Computed values

Q: What does DFT-HSE06 give for lead at the gallium position (PbGa) in wurtzite GaN (space group #186) (charge 0, spin 1/2, about C3v symmetry, nucleus: Ga with 4 N at 1.93 to 1.95 Å, 6.78 Å from the atom with the most spin, mean of 6 alike)?
A: The ⁶⁹Ga quadrupole coupling constant is 3.84 MHz, the nuclear quadrupole coupling asymmetry η is 0.34 and the spin-up minus spin-down electron count in the atom's Voronoi cell is 0.001 electrons.